{"formula": "In-Ga-Zn oxide (amorphous, 3:1:1 metal atomic ratio)", "case": "In atom (neighbours O at 2.10, 2.14, 2.17, 2.19, 2.35 and 2.43 Å; nearest metal Ga at 2.87 Å; 2.62 Å from the defect) at interstitial H (charge +1; as a hydroxyl; nearest metals Zn at 2.3 Å, In at 2.6 Å, In at 2.6 Å, In at 2.6 Å and In at 3.0 Å)", "xc": "HSE06 ΔSCF on r²SCAN geometries", "remark": "not checked against measurements; a learned potential made the glass; the structure isn't a minimum in HSE06; includes a lasting rearrangement of the glass; without the cell's charged background, about 0.2 eV higher per unit of positive charge", "ΔBE(In 3d) relative to the In mean in the defect-free film [eV]": 0.72}
{"formula": "rutile germanium oxide", "case": "iron interstitial, with the pure elements as reservoirs", "xc": "r²SCAN with HSE06 band edges", "remark": "a lower state may be missing; not checked against measurements", "midgap formation energy [eV]": 2.29, "most stable charge state with the Fermi level at midgap [e]": 2}